Calculated properties

Li2BeSnTe4 (I-4), (110) surface by r²SCAN+rVV10 → surface energy σ 0.55 J/m^2
thallium triiodide (TlI$_3$) (#165), (20-21) face by r²SCAN+rVV10 (remark: perhaps lowered by a distortion) → surface energy σ 0.25 J/m^2
LaSbSe (#129), (201) face by r²SCAN+rVV10 → surface energy σ 0.77 J/m^2
CuNi$_5$S$_4$ (#5), (31-1) face, spin-unpolarized by DFT-PBEsol → surface energy σ 0.88 J/m^2
MgAgGa (#62), (100) face by DFT-r2SCAN → surface energy σ 0.76 J/m^2
RhSn (#191), (20-21) face by DFT-r2SCAN → surface energy σ 1.32 J/m^2
PrFeN$_2$ (#63), (150) face by DFT-r2SCAN → surface energy σ 1.38 J/m^2
MgGa$_2$SiAs$_4$ (#31), (210) face by r²SCAN+rVV10 → surface energy σ 0.74 J/m^2
LaGa$_3$O$_6$ (#15), (22-1) face by DFT-r2SCAN → surface energy σ 0.88 J/m^2
Mg$_2$NiZnGe$_2$ (#115), (112) face, spin-unpolarized by DFT-PBEsol → surface energy σ 1.04 J/m^2
Cs3BiTe3 (Pnma), (100) surface by r²SCAN+rVV10 → surface energy σ 0.22 J/m^2
CoSbSe (P213), (201) surface, no spin by DFT-r2SCAN → surface energy σ 0.99 J/m^2
W$_4$ReN$_3$ (#156), (0001) face by DFT-r2SCAN → surface energy σ 2.15 J/m^2
Cr$_9$C$_7$N$_2$ (#38), (071) face, spin-unpolarized by DFT-r2SCAN → surface energy σ 3.78 J/m^2
CaLaNb2O3N3 (Pm), (101) surface by DFT-r2SCAN → surface energy σ 1.38 J/m^2
Pb$_3$Sb$_4$O$_9$ (#146), (3-1-21) face by DFT-r2SCAN → surface energy σ 0.21 J/m^2
CsHgAlSe3 (P21/c), (012) surface by DFT-r2SCAN → surface energy σ 0.10 J/m^2
La3Sc3Sb5Te (P3m1), (01-13) surface by DFT-r2SCAN → surface energy σ 0.65 J/m^2
CuReO4 (I-4), (112) surface by r²SCAN+U → surface energy σ 0.16 J/m^2
LiBiS$_2$ (#166), (0001) face by DFT-r2SCAN → surface energy σ 0.32 J/m^2
MnTcO$_3$ (#62), (120) face by r²SCAN+U → surface energy σ 1.78 J/m^2
nitrogen trifluoride (NF$_3$) (#186), (21-31) face by r²SCAN+rVV10 → surface energy σ 0.09 J/m^2
ordered Cd$_{0.5}$Zn$_{0.5}$O (#156), (10-11) face by DFT-r2SCAN (remark: may be polar) → surface energy σ 0.77 J/m^2
zincblende copper(I) chloride (#216), (211) face by r²SCAN+rVV10 → surface energy σ 0.25 J/m^2
c-boron arsenide, (311) face by r²SCAN+rVV10 (remark: may be polar) → surface energy σ 2.14 J/m^2
PrIr2Si2 (I4/mmm), (103) surface by DFT-r2SCAN → surface energy σ 1.70 J/m^2
K$_2$ZnV$_2$O$_7$ (#113), (101) face by r²SCAN+rVV10 → surface energy σ 0.53 J/m^2
Sc$_4$ZrAu$_5$ (#12), (30-1) face by DFT-r2SCAN → surface energy σ 1.27 J/m^2
PbHfS$_3$ (#62), (001) face by r²SCAN+rVV10 → surface energy σ 0.78 J/m^2
germanium dioxide (GeO$_2$) (#141), (112) face by DFT-r2SCAN → surface energy σ 1.20 J/m^2
monoclinic tungsten trioxide (#14), (010) face by DFT-r2SCAN → surface energy σ 1.12 J/m^2
chalcopyrite NaPN2 (I-42d), (110) surface by DFT-r2SCAN → surface energy σ 1.55 J/m^2